Computed values

perturbation theory (r2SCAN) gives Cu2ZnSiSe2S2 [P1] (temperature: 300, bands: hse06, carriers: holes, doping: 19) a high-frequency dielectric constant ε<sub>∞</sub> used in the AMSET calculation of 7.5.
DFT (r2SCAN) gives Sc<sub>5</sub>Mg<sub>4</sub> [I4/mmm, tetragonal] a bulk modulus B<sub>0</sub> of 48 GPa.